[DFT (r2SCAN)] Remeika phase Gd₃Co₄Sn₁₃: net magnetic moment μ = 0.00 μB/atom
[r2SCAN+U] MgZn₂Mn₃O₈ [#1]: spacing between the uppermost valence band and the next one of like spin = 0.06 eV
[r2SCAN+rVV10] PSeS₃ [#14]: average partial charge on phosphorus by Bader partitioning = 1.30 e, average partial charge on selenium by Bader partitioning = 0.33 e, average partial charge on sulfur by Bader partitioning = -0.54 e
[DFT (r2SCAN)] Gd2Ni2Al [Immm]: heat of formation = -0.47 eV/atom